At the DFT (PBEsol) level, orthorhombic CsLi₂As [Pmmn] shows a frequency of the lowest Γ-point optical mode (negative values denote imaginary frequencies) of 32.21 cm⁻¹.
At the DFT-LDA level, L12 TaIr3 [Pm-3m] (at 8 GPa) shows a frequency of the lowest Γ-point optical mode (negative values denote imaginary frequencies) of 139.9 cm⁻¹.
According to optB88-vdW, β-tungsten monoboride (uniaxial strain ∥ [001]: +1%) has a frequency of the lowest Γ-point optical mode (negative values denote imaginary frequencies) of 143.9 cm⁻¹.
At the hybrid DFT (HSE06) level, orthorhombic Al₄TiGeO₁₀ [Amm2] shows a frequency of the lowest Γ-point optical mode (negative values denote imaginary frequencies) of 162.4 cm⁻¹.
At the DFT (PBEsol) level, monoclinic Sc₆InGa₂S₃ [C2/m] shows a frequency of the lowest Γ-point optical mode (negative values denote imaginary frequencies) of 57.26 cm⁻¹.
According to DFT (r2SCAN), monoclinic RbVCl₆ [C2/m] has a frequency of the lowest Γ-point optical mode (negative values denote imaginary frequencies) of 40.22 cm⁻¹.
At the SOGGA11 level, RhAl3 [Pm-3n] shows a frequency of the lowest Γ-point optical mode (negative values denote imaginary frequencies) of 92.59 cm⁻¹.
According to r2SCAN+rVV10, trigonal ReSeTe [P3m1] (in the CrSeTe lattice) has a frequency of the lowest Γ-point optical mode (negative values denote imaginary frequencies) of 110.6 cm⁻¹.